We ran HSEsol on CdNi2Sc3 (space group P4/mmm) and found that its density of states N(E) averaged over approximately EF ± 0.2 eV is 0.505 states/eV per atom, its Hill-averaged shear modulus GH is 53.86 GPa, its Hill Young's modulus EH is 136.3 GPa, its c13 is 56.01 GPa, its c33 is 151.9 GPa and its c44 is 56.91 GPa.
We ran SCAN on NbTiO4 (space group I-4m2) (+2.25% shear strain between [100] and [001]) and found that its density of states N(E) averaged over approximately EF ± 0.2 eV is 0.386 states/eV per atom, its degree of spin polarisation around EF is 77.46 % and its largest local magnetic moment (spin contribution) is 0.508 μ_B.